DFT results

pristine p(2×2)-reconstructed Si(100) with buckled dimers, Pt atom (bonded to 4 C, and to Si of the surface) of intact adsorbed Pt(MeCp)Me3, at a coverage of 0.85/nm²
functional: r2SCAN ΔSCF on r2SCAN+rVV10 geometries
remark: its lab check passed, but had no case like this; partly dissociated, with a bond stretched by over 18%; its calibration, in a metal, may not carry over; at best metastable, as a reacted form is lower; less sure, as electrons probably drifted into a level that the hole pulls down; less sure for a transition metal in a compound
platinum 4f7/2 ionisation energy referred to the adsorbate-free surface's vacuum level after calibration against a single measured line: 78.56 eV

an O vacancy near the interface of SiO2 on the polar faces of 4H-SiC, 0.9 Å into the amorphous SiO2 from interface 1, the Si face, (0001), of 4H-SiC against SiO2, at a site bonded to 2 Si
functional: hybrid DFT (HSE06)
remark: one site in one model
net spin magnetic moment in charge state 0: 0.00 Bohr magnetons
shortest distance between Si atoms on opposite sides of the vacancy, charge state 0: 2.61 Å

Si2H6* dissociation to SiH3SiH2* + H* on O/Ru(0001) with 11.8 O atoms/nm², simulation cell of 1.02 nm² in the surface plane
functional: harmonic transition-state theory on rev-vdW-DF2
remark: this method missed its lab check on clean surfaces' barriers
log10 kb (s⁻¹ per site, unit coverages) at 300 °C: 7.1

zinc blende Al0.67Sc0.33N with B on 8.33% of the cation sites, stress-free, one quasi-random Al28Sc16B4N48 cell
functional: r2SCAN+rVV10
average QTAIM atomic charge of Al: 2.48 e
average QTAIM atomic charge of Sc: 1.86 e
average QTAIM atomic charge of B: 2.22 e
average QTAIM atomic charge of N: -2.25 e

CH2C(CH2)NC(CH2)N on Ni-terminated δ-Ni2Si(100), indexed with b < a < c
functional: optB88-vdW//rev-vdW-DF2
remark: the same calculation in rev-vdW-DF2 missed its lab check
E_f [CH4(g)/NH3(g)/H2(g) reference]: 6.08 eV

the reaction Ta(N(CH3)2)* + H* → Ta* + HN(CH3)2* on N-terminated ε-TaN(10-11)
functional: optB88-vdW//rev-vdW-DF2
remark: this method puts whole depositions too far uphill
reaction energy at infinite separation of the adsorbed species: 1.26 eV

IrSi (iridium monosilicide) (space group #62), C bound to the Ir vacancy
functional: PBEsol on rescaled r2SCAN geometries
remark: not checked against measurements
log₁₀ cv for 50% C trapping at 100 °C (cv in vacancies per host atom): -7.4
log₁₀ cv for 50% C trapping at 400 °C (cv in vacancies per host atom): -4.2
log₁₀ cv for 50% C trapping at 800 °C (cv in vacancies per host atom): -2.7

one Rh atom on unsupported 1H-MoS2 monolayer with three S columns removed around a single ring
functional: r2SCAN+rVV10
remark: not checked against measurements; assumes that the spin changes freely; leaving the opening costs more
penetration barrier through the sheet from the landing site: 0.96 eV

amorphous phase of In-Ga-Zn-O with 4:1:1 cation stoichiometry, O atom (bonded to 3 In; to 3 In and 1 Zn without the defect; 2.56 Å from the defect) at an O vacancy (charge +2; the missing O was bonded to 3 In and 1 Zn; nearest metals In at 2.3 Å, In at 2.4 Å, In at 2.4 Å, Zn at 2.7 Å and Ga at 3.6 Å)
functional: HSE06 on r2SCAN geometries
remark: such values missed their lab check; a learned potential made the glass; includes a lasting rearrangement of the glass
¹⁷O NMR quadrupolar coupling parameter C_Q: 5.73 MHz

α-TiCr2, monocrystalline, zero surface specularity, mean over crystallographic orientations
functional: r2SCAN + a Boltzmann size-effect model
remark: not checked against measurements; its bulk resistivity comes from a calculation that missed its lab check
resistivity of a 5 nm wide square wire at 295 K: 40.6 uOhm cm
resistivity of a 10 nm wide square wire at 295 K: 27.3 uOhm cm
resistivity of a 20 nm wide square wire at 295 K: 20.5 uOhm cm
resistivity of a 50 nm wide square wire at 295 K: 16.4 uOhm cm

atomic N adsorbed on bare α-quartz SiO2(0001), closed by siloxane bridges, surface coverage 0.70 /nm²
functional: r2SCAN+rVV10
remark: not checked against measurements; at best metastable, as a reacted form is lower in r2SCAN+rVV10
E_ads (negative for stable adsorption): -0.07 eV
energy of adsorption from half an isolated N2 molecule: 4.73 eV

Y2Pd2In (space group #127), crystal structure from r2SCAN
functional: LAK + Boltzmann transport with a constant mean free path
remark: not checked against measurements
three-axis average of the transverse orbital MR at a field-mean free path product of 100 T nm: 3.8 %
three-axis average of the transverse orbital MR at a field-mean free path product of 1000 T nm: 77 %
longitudinal Lorentz-force magnetoresistance Δρ/ρ0 (three-axis mean, B × mean free path = 100 T nm): 1.0 %
longitudinal Lorentz-force magnetoresistance Δρ/ρ0 (three-axis mean, B × mean free path = 1000 T nm): 14 %

Ni5Al3 (space group Cmmm), jump of one host Al atom into a neighboring Al vacancy, 3.28 Å jump with fractional vector 0, -0.44, 0, from the 4j Al site to an equivalent one, with the a axis shorter than b
functional: LAK + a wind-force scattering model
remark: the same calculation in r2SCAN missed its lab check; its sign is often wrong in transition metals
electron-wind parameter K = ρZ_wind for I ∥ jump vector, counted negative when the wind drives the atom along the electron flow: 130 uOhm cm

cristobalite-like germanium diselenide (space group #122), arsenic-for-selenium substitution (AsSe)
functional: DD-RSH-CAM
remark: this method missed its lab check
max. stable charge state q: 1 e
lower limit of the stable charge states: -1 e

CH3NCCH2 adsorbed on Sc/Si-terminated ScSi(010) (axes c < a < b)
functional: rev-vdW-DF2
remark: this method missed its lab check
adsorption energy (negative values indicate binding): -2.76 eV
E_f [CH4(g)/NH3(g)/H2(g) reference]: 2.34 eV

aqueous reaction Si(NH2)(OH)2-NH2 + HF + H3O⁺ (Si–N cleavage, silicon nitride cluster model), 3 extra explicit H2O, [preassociated etchant] = 1 M, associative mechanism
functional: r2SCAN-D4/SMD//B3LYP-D4
remark: this method missed its lab check; ωB97M-V's Si-N barriers are far below those from measured etch rates
Δ‡G at 25 °C (greatest increase from the reactants or any preceding local minimum): 50.5 kJ/mol
log10(k_Eyring/s⁻¹) per bond at 25 °C with 1 mol/L pre-associated etchant: 3.9

a-InGaZnO4 at a low density of 5.24 g/cm³, In atom (neighbours O at 2.06, 2.07, 2.09 and 2.36 Å; H at 1.78 Å; nearest metal Zn at 2.97 Å; 1.78 Å from the defect) at an O vacancy holding two H (charge 0; as two H on metals; the missing O was bonded to 2 In and 2 Zn; nearest metals In at 1.9 Å, In at 2.2 Å, Zn at 2.3 Å, Zn at 2.3 Å and Ga at 3.4 Å)
functional: HSE06 on r2SCAN geometries
remark: such values missed their lab check, which had only other elements; a learned potential made the glass
quadrupole coupling constant C_Q of ¹¹⁵In: -255 MHz
electric field gradient asymmetry parameter: 0.31

the aqueous conversion of [Ge(C2H3O2)(OH)3(H2O)] (trigonal bipyramidal, singlet, ligand bound by 1 carboxyl O) to [Ge(C2H4O2)(OH)4] (trigonal bipyramidal, singlet, ligand bound by 1 carboxyl O, protonated at carboxyl O), balanced by liquid water; ligand, in any protonation state: acetate
functional: LC-ωPBE-D3(BJ)/SMD//B3LYP-D4 with no outer waters
remark: not checked against measurements
standard Gibbs energy difference (products − reactants) at 25 °C: 0.6 kJ/mol

fragmentation of gaseous ZrCl3(OAc)⁺ to ZrCl2(OAc)⁺ and a neutral Cl atom
functional: ωB97M-V//ωB97X-D3(BJ)
remark: not checked against measurements
energy of dissociation at 0 K: 1.12 eV

Al(CH2CHCH2)(CH3)2* fragmentation step giving Al(CH2CHCH2)(CH3)* + CH3* on a CoAl(110) slab with an Al/Co mixed termination
functional: rev-vdW-DF2
remark: this method missed its lab check; a bond is so stretched that an adsorbate may be little more than its pieces; the path may not begin at the reactant's pose
forward barrier Ea,fwd, referenced to the adsorbed reactant: 0.36 eV

H* + MoO2Br2* → HBr* + MoO2Br* on Si-terminated tetragonal MoSi2(112)
functional: rev-vdW-DF2
remark: this method missed its lab check
ETS − EIS, with the reactants adsorbed separately as the initial state: 1.26 eV

amorphous phase of In-Ga-Zn-O with 1:1:2 cation stoichiometry, O atom (bonded to 2 Ga and 1 Zn; 3.57 Å from the defect) at an O vacancy (charge 0; the missing O was bonded to 1 In and 2 Ga; nearest metals Ga at 1.5 Å, Ga at 1.6 Å, In at 2.3 Å, Zn at 3.1 Å and Ga at 3.4 Å)
functional: DFT (r2SCAN)
remark: not checked against measurements; a learned potential made the glass; with the core hole its sign may differ
initial-state O 1s core-level binding energy shift relative to the O average in the defect-free film: 0.02 eV
O 1s binding energy shift without final-state effects, relative to the same atom in the absence of the defect: 0.00 eV

the gas-phase ion-pair formation e⁻ + InH3(OH2) → InH3⁻ + H2O⁺ + e⁻
functional: B2GP-PLYP-D3(BJ)//ωB97X-D3(BJ)
remark: not checked against measurements
thermochemical onset at 0 K: 12.42 eV

Sc2RuIn (space group P4/mmm)
functional: r2SCAN + Boltzmann transport with electron-phonon scattering
remark: this method missed its lab check on Hall coefficients for a constant mean free path
ordinary RH (B ∥ a, B → 0, 295 K): 2.91 ×10⁻¹⁰ m³/C
ordinary part of the weak-field Hall coefficient at 295 K for H//c (RH < 0 if electron-like): 9.23 ×10⁻¹⁰ m³/C
ordinary RH at 295 K (low-field limit, directional average, negative if electron-like): 5.01 ×10⁻¹⁰ m³/C
295 K Hall mobility calculated from directional means (phonon scattering only): 37 cm²/Vs

β-silicon nitride, phosphorus-for-silicon substitution (PSi), spin-polarized, total moment 1 μB at charge state -2 and 0 μB at charge state -3
functional: DD-r2SCAN
remark: it has rearranged away from the named sites; one charge is never the lowest (negative U); such values missed their lab check
photoluminescence linewidth at 0 K for recombination of a valence-band hole with the defect in charge state -3: 0.66 eV

amorphous gallium zinc oxide with an atomic Ga:Zn ratio of 1:2, Ga atom (bonded to 4 O at 1.82 to 1.88 Å) (the lower in coupling of 2 such), quenched, defect-free, sample ID 2
functional: HSE06 on r2SCAN geometries
remark: such values missed their lab check; a learned potential made the glass
C_Q (e²qQ/h) of ⁷¹Ga: 7.9 MHz

gas-phase dissociative electron attachment e⁻ + TiCpCl → TiCl + Cp⁻
functional: CCSD(T)//ωB97X-D3(BJ)
remark: not checked against measurements
thermochemical onset at 0 K: 3.07 eV

pristine p(2×2)-reconstructed Ge(100) with buckled dimers, surface Ge atom (bonded to 3 Ge, and to C of the adsorbate; 0.5 Å below the adsorbate-free surface's top heavy atom) beside intact adsorbed acetylacetone (enol), at a coverage of 0.78/nm²
functional: PBEsol ΔSCF on r2SCAN+rVV10 geometries
remark: a 3p hole stands in for the 3d one
germanium 3d5/2 ionisation energy referred to the adsorbate-free surface's vacuum level after calibration against a single measured line: 33.76 eV
ΔBE(Ge 3d5/2) vs. the substrate peak: -0.06 eV

gas-phase electron-impact dissociative ionization e + AlCl2(NiPr2) → AlCl2⁺ + NiPr2 + 2e
functional: B2GP-PLYP-D3(BJ)//ωB97X-D3(BJ)
remark: not checked against measurements
thermochemical onset at 0 K: 11.78 eV

amorphous phase of In-Ga-Zn-O with 1:3:2 cation stoichiometry, O atom (bonded to 2 Ga and 1 Zn; to 3 Ga and 1 Zn without the defect; 3.34 Å from the defect) at interstitial H (charge -1; as a hydroxyl; nearest metals Ga at 2.3 Å, Zn at 2.6 Å, Ga at 2.7 Å, Zn at 2.9 Å and Zn at 3.3 Å)
functional: DFT (r2SCAN)
remark: not checked against measurements; a learned potential made the glass; metals trap two of the electrons, and in HSE06 such forms are almost never as stable as charge +1; without the cell's charged background, about 0.2 eV higher per unit of positive charge; with the core hole its sign may differ
initial-state O 1s core-level binding energy shift relative to the O average in the defect-free film: 0.45 eV
O 1s binding energy shift without final-state effects, relative to the same atom in the absence of the defect: -0.33 eV

Zr-substituted rutile TiO2 (1 Zr_Ti per 8-f.u. cell), coherent (110) epilayer on SnO2, space group P1, axes referred to the ideal rutile cell, a ≤ b
functional: DFT (PBEsol)
remark: not checked against measurements; functionals give different space groups; for one orientation of the dopants
unit-cell dimension a: 4.622 Å
lattice constant b: 4.624 Å
lattice parameter c: 3.211 Å
formula unit volume Vfu: 34.21 Å^3
maximum angular distortion of the unit cell from 90°: 4.5 degrees

MoIr3 (space group #194)
functional: LAK
remark: not checked against measurements
G/A (ballistic) across (0001): 0.761 ×10¹⁵ S/m²
G/A (ballistic) across (10-10): 0.752 ×10¹⁵ S/m²
G/A (ballistic) across (11-20): 0.747 ×10¹⁵ S/m²
G/A (ballistic) across (10-11): 0.845 ×10¹⁵ S/m²
⟨G/A⟩ in the ballistic limit, averaged over all plane normals: 0.804 ×10¹⁵ S/m²